compound, space group, functional, result
LiGdHg₁₀Se₄S₈, "P1, #1", r²SCAN+rVV10, E_form -0.47 eV/atom
intermetallic WMo₂Ni₃Pd₃, "Pmmn, #59", DFT-r2SCAN, density 11.91 g/cm^3; signed distance to the hull of all other phases (positive above) 47 meV per atom; total DOS at the Fermi energy 0.64 per eV per atom